HfTiZrNbO8 [P2] by DFT (r2SCAN) (remark: doubtful: it includes the strain energy of another functional's geometry) => energy of mixing from Hf2ZrNbO8 and Ti2ZrNbO8 in the C222 structure -4.218 meV/atom